DFT results

[HSE06] NiCoF2Br2 (Pm): maximum local spin moment = 2.669 Bohr magnetons
[RPA@r²SCAN] KLiZnSe2 (I-4m2): formation energy = -1.26 eV/atom
[PBEsol] Y6In2GaP3 (C2/m): computed energy gap = 0.00 eV
[PET-MAD-S 1.6 (machine-learned potential)] HgSn2ZnTe4 (C2/m): wavenumber of the lowest-lying optical phonon at the Brillouin zone centre (negative if imaginary) = 11.79 1/cm
[MS1] CuScSi (P-62m), in the unit cell of ScRuSi: density of electronic states g(E) within roughly 0.2 eV on either side of the Fermi level = 0.580 states/eV per atom
[r²SCAN+rVV10] Li2Pd3O4 (Immm): hole effective mass (harmonic mean over directions) = 0.640 m_e
[HSE06] FeB (Cmcm) (remark: doubtful; without LO-TO splitting): top zone-centre optical mode = 832 1/cm
[LC-ωPBE] Mo2SSe2Te (R3m), under biaxial strain of +2.4% in the (0001) plane: computed energy gap = 3.55 eV
[PBEsol] ZnCuNiSc (F-43m): wavenumber of the lowest-lying optical phonon at the Brillouin zone centre (negative if imaginary) = 120.1 1/cm, electron-phonon interaction constant lambda = 0.600, conduction-electron mean free path at 300 K = 3.936 nm
[HSE06] InPd5Se (P4/mmm): density of electronic states g(E) within roughly 0.2 eV on either side of the Fermi level = 0.332 states/eV per atom
[SevenNet-l3i5 (machine-learned potential)] Cd2Hg2SeS2Te (Pm), -2% uniaxial strain along [010]: strain energy per atom = 1.292 meV atom⁻¹, longitudinal stress in uniaxial tension (+) or compression (−) = -0.691 GPa
[r2SCAN] Pd2NiRu5 (I4/mmm): density of electronic states g(E) within roughly 0.2 eV on either side of the Fermi level = 1.310 states/eV per atom
[HSE06] SrCuSi (P-6m2), on the lattice of SrGaSi: density of electronic states g(E) within roughly 0.2 eV on either side of the Fermi level = 0.500 states/eV per atom, Fermi velocity averaged over the Fermi surface = 5.812 10⁵ m/s
[PBEsol] Cd3Zn2MgSe3Te3 (Cm): formation energy = -0.54 eV/atom
[PET-MAD-S 1.6 (machine-learned potential)] PbCdCu2S2Se2 (C2), [010], [100] shear strain component = +1.2%: strain energy per atom = 0.300 meV atom⁻¹, shearing stress (τ) = 0.325 GPa
[AM05] HgCsRbTe (F-43m) (remark: without LO-TO splitting): top zone-centre optical mode = 80 1/cm
[WC] HfPd2 (I4/mmm): wavenumber of the lowest-lying optical phonon at the Brillouin zone centre (negative if imaginary) = 133.1 1/cm
[r²SCAN+SOC] LiAuSrSi2 (I-4m2): density of electronic states g(E) within roughly 0.2 eV on either side of the Fermi level = 0.326 states/eV per atom
[r2SCAN] Zn4CdMgTe6 (P3m1): CBM effective mass = 0.12 m_e
[AFQMC] KLiSO4 (I-4): cohesion energy = 4.387 eV/atom
[PBEsol] SnSiO4 (P1): average electronic part of the relative permittivity = 2.519, long-wavelength refractive index n_∞ averaged over polarisation directions = 1.587
[DD-RSH-CAM] Sn2CdPbSe4 (C2/m): computed smallest direct gap = 0.809 eV
[PBEsol] Zr3Hf2NbN6 (P3m1): c33 = 434.9 GPa, c44 = 208.3 GPa, Voigt-Reuss-Hill Poisson ratio ν_VRH = 0.262, v_L (polycrystal) = 7.121 km s⁻¹, speed of sound (shear waves, polycrystal) = 4.042 km s⁻¹, θ_D^el = 593.7 K
[PBEsol] ordered Sn0.25Ge0.75Te (Pm-3m): formation energy = -0.12 eV/atom